Crystal; Space group; Theory; Result; lab value
WCo23Rh24As24; Pm, monoclinic; r²SCAN; atomic volume 13.1 Å^3/atom; -
Co3Se4; C2/m; r²SCAN; formation energy from the elements -0.30 eV per atom; Co0.75Se (alloy): formation enthalpy = -54.5 kJ/mol (298.15 K, recalculated from high-temperature measurements)